HSE06 hybrid DFT gives an O vacancy with added H and OH near the interface of SiO2 on Si(001) (model 3) (0.4 Å from interface 1 on the amorphous SiO2 side) (remark: one site in one model; a lower structure may be missing; its depth differs with its charge; not checked against measurements) a binding energy (positive if bound) relative to a free H atom and a free OH radical (charge +2 before and after) of 7.59 eV, a binding energy (positive if bound) relative to a free H atom and a free OH radical (charge 0 before and after) of 6.40 eV, a binding energy (positive if bound) relative to a free H atom and a free OH radical (Fermi level at the VBM of Si) of 6.40 eV, a binding energy (positive if bound) relative to a free H atom and a free OH radical (Fermi level at mid-gap of Si) of 6.40 eV and a binding energy (positive if bound) relative to a free H atom and a free OH radical (Fermi level at the CBM of Si) of 6.40 eV.